Calculated properties

HSE06-D3(BJ)//r²SCAN+rVV10 gives the etch step (*O)3Si(SH) + H2O(g) → (*O)2Si(OH)(SH) + *OH (H2O breaking the Si-O back bond) on α-cristobalite SiO2 cut along the (101) plane and hydroxylated to 4.9 Q³ Si–OH groups per nm² (1.63 nm² surface cell) (remark: r2SCAN+rVV10 missed its lab check on barriers) an activation barrier relative to the adsorbed reactants of 2.02 eV.
r²SCAN ΔSCF on r²SCAN+rVV10 geometries gives a surface Al atom (bonded to 4 O, and to N of the adsorbate; 1.7 Å below the adsorbate-free surface's top heavy atom) beside intact adsorbed Zr(NEtMe)4 on Al2O3 (amorphous, 7.2 surface OH per nm²) (surface coverage 0.45 nm⁻²) (remark: its lab check passed, but had no case like this; one small patch, and a learned potential made the glass; the surface is metastable, as it has a lower form; at best metastable, as a reacted form is lower; a bond of the surface opens) a ΔEB(Al 2p3/2) relative to the substrate line of 0.35 eV, an initial-state term of ΔEB(Al 2p3/2) relative to the substrate line of 0.45 eV and a core-hole screening contribution to the Al 2p3/2 BE shift relative to the substrate signal of -0.10 eV.
ωB97M-V/SMD//B3LYP-D4 with 12 explicit outer waters predicts that the dication [Ir(C2H3O2)(H2O)5]²⁺ in water (octahedral, singlet, ligand bound by 1 carboxyl O; ligand, in any protonation state: acetate) has a net intrinsic atomic orbital charge of the outer-sphere water molecules of 0.70 e.
HSE06 on r²SCAN+rVV10 geometries gives BeO (wurtzite) (stress-free, lowest unconstrained path found for polarization reversal in 48 formula units) a computed band gap Eg (at the transition state) of 9.11 eV.
PBEsol gives a Si_i center in tungsten silicide (WSi2) (I4/mmm) (remark: not checked against measurements; may not be converged with the cell's size) a defect formation energy (effective), E_f^eff, for the on-stoichiometry crystal at 300 °C of 5.93 eV.
RPBE on r²SCAN geometries predicts that V migration by the vacancy mechanism in TiSi2 (Cmcm) (on Ti's site, paired with a vacancy of Ti, axes a < c < b) (remark: not checked against measurements) has an Eb(solute–vacancy), with Eb > 0 for attraction of 0.12 eV.
PBEsol ΔSCF on r²SCAN+rVV10 geometries predicts that a surface Zr atom (bonded to 6 O, and to O of the adsorbate; 1.7 Å below the adsorbate-free surface's top heavy atom) beside intact adsorbed acetone on hydroxyl-covered monoclinic ZrO2(-111) with a bridging OH density of 4.5 × 10¹⁴ cm⁻² (surface coverage 0.75 nm⁻²) (remark: its lab check passed, but had no case like this; a bond of the surface opens; less sure for a transition metal in a compound) has a ΔEB(Zr 3d5/2) relative to the substrate line of -0.12 eV.
rev-vdW-DF2 predicts that the band of the Ga-O stretch of OH bonded to Ga (the lower in wavenumber of 2 such; one mode per cell) at the reacting site after the step O-H* + O-AlMe2* → (O)2AlMe* + CH4 (earlier: AlMe3 monomer binds at O-H and loses Me as CH4) on amorphous InGaZnO4 with 6.9 OH per nm² (1.2 nm² cell) (remark: not checked against measurements; one small patch, and a learned potential made the glass; the product may have lower forms) has a per-cell infrared absorption intensity for light polarized normal to the surface of 8.1 km/mol.
r²SCAN on r²SCAN+rVV10 geometries gives a surface N atom (bonded to 3 H and Ga; donating 2 H bonds to N, donating an H bond to O; 0.1 Å below the adsorbate-free surface's top heavy atom) beside reacted hexafluoroacetylacetone (enol) (split into C5HF6O2 (with no bond to the surface) and H (on N)) on GaN(0001) slab with a mixed top termination of 75% Ga–NH2 and 25% Ga–NH3 (surface coverage 0.95 nm⁻²) (remark: the slab has an unscreened polarization field; other products may be lower) a net Bader charge of the nitrogen atom in the ground state of -1.41 e and an atoms-in-molecules (AIM) charge on N with the core vacancy present and its charge counted of -1.36 e.
r²SCAN+rVV10 gives Mg-W co-doped h-BN-like AlN (12.5% Mg, 4.17% W of cation sites), constrained to be planar (no applied stress, one SQS realization with cell contents Al40Mg6W2N48) (remark: not checked against measurements) a total energy difference with respect to the wurtzite phase of 128.7 meV per formula unit.
r²SCAN+rVV10 gives the etch step COF2(g) → COF (on 1 As) + F (on 1 In) (COF2 breaking its C-F bond) on bare (110)-oriented In0.5Ga0.5As substrate (1.46 nm² surface cell) (remark: not checked against measurements; the adsorbed state is a chemically bound adduct; the alloy is an ordered stand-in; the path starts from an adduct) an energy change on adsorption of the intact reactant (negative if bound) of -0.58 eV.
HSE06 predicts that P on Ge's site with added H near the interface of pseudomorphic Si0.5Ge0.5 on Si(001) (within Si0.5Ge0.5, 3.5 Å from interface no. 1) (remark: one site in one model; one charge is only metastable; the passivant doesn't stay bonded at the defect; this method missed its lab check) has an E(+2/+1) − EV, with EV of Si0.5Ge0.5 of -0.04 eV, an E(+2/0) − EV, with EV of Si0.5Ge0.5 of -0.18 eV and an E(+1/0) − EV, with EV of Si0.5Ge0.5 of -0.32 eV.
TASK gives Al on Ga's site near the interface of amorphous SiO2 on β-Ga2O3(-201) (2.5 Å into the β-Ga2O3 from interface 1) (remark: one site in one model; shallow levels aren't counted) a stable charge across the gap of β-Ga2O3 of 0.00 e.
HSE06 on r²SCAN geometries gives Sc on Si's site at the Si core of the basal 90° Shockley partial in SiC (P63mc) (4H polytype, Burgers vector 1/3⟨1-100⟩, line along ⟨11-20⟩, glide plane (0001), core structure: glide set, with the single-period reconstruction, one defect per 12.3 Å of line) (remark: the same calculation in r2SCAN missed its lab check in Si; the clean core has a lower form, which was corrected for) an Eb to the dislocation (Eb > 0 attractive), EF at midgap, q_core = 0, q_bulk = -1 of 1.35 eV, a defect–dislocation interaction energy at defect charge q = 0, with attraction counted as positive of 2.54 eV and a defect–dislocation interaction energy at defect charge q = -1, with attraction counted as positive of 1.28 eV.
PBE0-D3(BJ)//ωB97X-D3(BJ) gives the gas-phase ligand exchange RhCl3 + Si(CH3)3(N(CH3)2) → Rh(N(CH3)2)Cl2 + SiCl(CH3)3 (remark: not checked against measurements; a ground state's spin is unsure) a ΔH of reaction at 298 K of -113.1 kJ/mol.
PBEsol gives Co diffusion along the Σ7 (21-30)[0001] symmetric tilt grain boundary in hcp Ru (remark: the same calculation in r2SCAN missed its lab check) a segregation energy relative to the most stable site in bulk Ru (negative = favourable) of -0.46 eV.
rev-vdW-DF2 gives an ordered monolayer of the thiol C6H5F9S (R-SH → RS* + ½ H2, R = 1H,1H,2H,2H-perfluorohexyl) on clean (110) facet of RuAl (packing density 3.19 molecules/nm², 2 per supercell) (remark: not checked against measurements; r2SCAN+rVV10's magnetism here may be an artefact) an energy change per molecule on reaction of the gas with the uncoated surface (negative if energy is released) of -2.65 eV, a SAM formation energy per area vs the unfunctionalized surface and gas-phase precursor (favorable when negative) of -8.5 eV/nm² and a WF of the uncoated surface of 4.96 eV.
DLPNO-CCSD(T)/CBS//B3LYP-D4 plus ωB97M-V/SMD solvation gives the H2O + Si(OH)3(OGeF3) reaction yielding Si(OH)4 + GeF3(OH) in water (1 M undissociated species in pure water, implicit solvent only) (remark: checked against only a few measurements) a Gibbs free energy change for the reaction at 25 °C of -9.9 kJ/mol.
TASK predicts that N_O near the a-HfO2/a-In3GaZn2O8 interface (within non-crystalline In3GaZn2O8, 0.5 Å from interface no. 1) (remark: one site in one model; the glass itself may hold the carrier; includes a wider rearrangement of the stack; the same calculation in HSE06 missed its lab check) has a (+5/0) charge transition level above the VBM of amorphous In3GaZn2O8 of 0.70 eV and a (0/-1) charge transition level above the VBM of amorphous In3GaZn2O8 of 0.91 eV.
LAK on r²SCAN geometries predicts that an O atom (bonded to 1 In and 3 Ga; 3.11 Å from the defect) at an O vacancy holding two H (charge +2; as one H on metal and a hydroxyl; the missing O was bonded to 3 Ga; nearest metals Ga at 1.8 Å, Ga at 2.3 Å, Ga at 2.7 Å, Ga at 3.0 Å and Ga at 3.0 Å) in amorphous In-Ga mixed oxide with a molar In-to-Ga ratio of 1:2 (remark: such values missed their lab check; a learned potential made the glass; the sign means little, as η is near 1) has a C_Q(¹⁷O) of -3.03 MHz.
r²SCAN+rVV10 predicts that the reaction Zr(C2H5)2* + F* + C2H6(g) → Zr(C2H5)3* + HF(g) at a top Zr atom (originally bonded to 6 F) on non-crystalline ZrF4 (1.39 nm² surface cell) (remark: not checked against measurements; one site of one small amorphous model) has a reaction energy for uptake of the ligand of 2.84 eV.
PBEsol gives the 8-formula-unit SrTiO3 perovskite supercell with 2 Ba substituted for Sr and 2 Zr for Ti (one SQS realization, stress-free, space group Cc, pseudocubic lattice axes a ≤ b ≤ c, monodomain at 0 K, mechanically clamped) (remark: the same calculation in r2SCAN+rVV10 missed its lab check; the cell is polar, so this may be a frozen ferroelectric's response; omits the quantum motion that keeps real SrTiO3 non-polar) a lowest principal value of the static dielectric constant κ of 41.1, a second-largest principal static dielectric constant of 79.3 and a largest principal zero-frequency dielectric constant of 82.6.
r²SCAN+rVV10 gives a surface O atom (bonded to Mo of the adsorbate; accepting an H bond from O; 0.9 Å above the adsorbate-free surface's top heavy atom) beside the adsorbed product of the step O-MoCl4* + H2O → O-MoCl3(OH)* + HCl (earlier: MoCl5 binds at O-H and loses Cl as HCl) on hydroxylated (-111) surface of monoclinic HfO2 with 2.3 terminal and 2.3 bridging OH groups per nm² (surface coverage 0.76 nm⁻²) (remark: the product may have lower forms) an O–Mo bond length to the adsorbate of 1.69 Å and a H···acceptor distance of the hydrogen bond accepted from O of 1.87 Å.
HSE06 on r²SCAN geometries predicts that a Ga atom (neighbours O at 1.82, 1.85, 1.91 and 2.04 Å; nearest metal Ga at 2.98 Å; 4.96 Å from the defect) at an O vacancy holding one H (charge 0; as H on metal; the missing O was bonded to 3 Ga; nearest metals Ga at 1.9 Å, Ga at 1.9 Å, Ga at 2.5 Å, Ga at 3.3 Å and Ga at 3.5 Å) in amorphous In-Ga mixed oxide with a molar In-to-Ga ratio of 1:5 (remark: a learned potential made the glass; this form is never the stable one in HSE06) has a site-projected s spin magnetisation (PAW sphere) of 0.014 electrons, a p-projected spin density integrated over the atomic PAW sphere of 0.028 electrons and a d spin density integrated over the atom's PAW sphere of 0.013 electrons.
r2SCAN predicts that Ta_Ge-doped rutile-type GeO2 (P42/mnm) at 4.17% Ge-site occupancy (1.5×10^21 cm^-3) (periodic dopants in the neutral charge state, lattice vectors of the r2SCAN-relaxed undoped host, spin-orbit effects omitted) (remark: not checked against measurements; dopant states pin the Fermi level, so the carrier count is an estimate) has a mean energy of the lowest Ta d resonance in the majority spin channel of the conduction band relative to the VBM of 3.00 eV, a bottom of the lowest-lying majority-spin tantalum d band in the conduction band above the valence-band edge of 2.95 eV, an E_top − E_VBM of the lowest majority-spin Ta d resonance in the conduction band of 3.01 eV, a degree of filling of the lowest majority-spin tantalum d impurity level in the conduction band of 87 % and a Ta-projected weight of the lowest spin-majority Ta d state in the conduction band of 74 %.
r²SCAN+rVV10 predicts that the etch step (*N)2Si(OH)2 + H2O(g) → (*N)Si(OH)3 + *NH (H2O breaking the Si-N back bond, with a neighbouring group of the surface as the proton's relay; once the site has reacted with 1 H2O) on amorphous Si3N4 functionalized with NH2 (4.3/nm²) and NH (4.3/nm²) (central Si with r(Si–O) = 1.65, 1.66 Å and r(Si–N) = 1.74, 1.74 Å before reaction, scissile bond 1.74 Å, A_cell = 1.16 nm²) (remark: its edge-sharing tetrahedra may be unusually reactive; one patch of a glass that a learned potential made; one site of one small amorphous model; the surface is metastable, as it has a lower form) has a ZPE correction to ΔE_rxn (product relative to separated reactants) of 0.11 eV.
HSE06 predicts that F_O-Fe_Ga in beta-Ga2O3 (charge 0, spin 2, on the O site with 3 Ga at a mean 1.91 Å and the Ga site with 6 O at a mean 2.00 Å, about C1 symmetry, nucleus: O with 2 Ga at 1.81 to 1.82 Å and 1 Fe at 1.98 Å, 1.98 Å from the atom with the most spin) has a ¹⁷O A-tensor eigenvalue of smallest magnitude of -10.4 MHz, an intermediate-magnitude principal value of the ¹⁷O hyperfine tensor of -12.0 MHz, a principal component of A(¹⁷O) with the largest absolute value of -14.4 MHz and a core-polarisation term of the isotropic ¹⁷O HFCC of 1.32 MHz.
ωB97M-V//ωB97X-D3(BJ) predicts that the reactant complex of the gas-phase reaction Hf(CH3)2Cp2 + HOSiH2OSiH2OH → Hf(OSiH2OSiH2OH)(CH3)2Cp + CpH (singlet; path: direct proton transfer from the second OH; second reactant: a molecular model of a pair of neighbouring silanols; surface modeled: silica) (remark: not checked against measurements) has an enthalpy minus the summed enthalpies of the isolated reactants, all at 298 K of -28.5 kJ/mol.
HSE06 gives F_O-V_Y in cubic Y2O3 (Ia-3) (charge -1, spin 1/2, on the Y site with 6 O at a mean 2.28 Å, about C1 symmetry, nucleus: O with 4 Y at 2.26 to 2.32 Å, 2.79 Å from the atom with the most spin) (remark: this charge is never the stable one) a ¹⁷O A-tensor eigenvalue of smallest magnitude of 0.98 MHz, an intermediate-magnitude principal value of the ¹⁷O hyperfine tensor of 1.02 MHz, a principal component of A(¹⁷O) with the largest absolute value of -21.2 MHz and a core-polarisation term of the isotropic ¹⁷O HFCC of 6.10 MHz.
r2SCAN gives ZrO2 (polar orthorhombic, No. 29) doped with Zn and W on 6.25% and 6.25% of the cation sites respectively (no applied stress, one quasirandom Zr28Zn2W2O64 supercell, single-domain homogeneous reversal, Pbcm-mediated, O crossing from one side of the cation planes to the other) (remark: the same calculation in r2SCAN+rVV10 missed its lab check; real films switch at far lower fields) a forward intrinsic coercive field (maximum-slope estimate from the switching path) of 13.6 MV/cm and an intrinsic Ec from the steepest slope of the path (backward) of 12.7 MV/cm.
LAK on r²SCAN geometries predicts that an O atom (bonded to 1 In and 2 Ga; 3.84 Å from the defect) at an O vacancy (charge 0; the missing O was bonded to 3 Ga; nearest metals Ga at 1.5 Å, Ga at 1.7 Å, Ga at 2.5 Å, Ga at 3.3 Å and Ga at 3.5 Å) in In-Ga-Zn oxide (amorphous, 1:4:1 metal atomic ratio) (remark: such values missed their lab check; a learned potential made the glass) has a C_Q(¹⁷O) of 2.89 MHz.
rev-vdW-DF2//r²SCAN+rVV10 predicts that the removal of one surface atom as H2O(g) on HBr/α-MoO3(010) adsorption system (5.4 molecules nm⁻², initially clean surface) (1.29 nm² surface cell) (remark: not checked against measurements; a rebuilt layer, which a real surface needn't reach; an upper bound; the slab may be too thin) has an E_rem, lowest value among the sites found, any ligands sourced from the surface of 1.57 eV.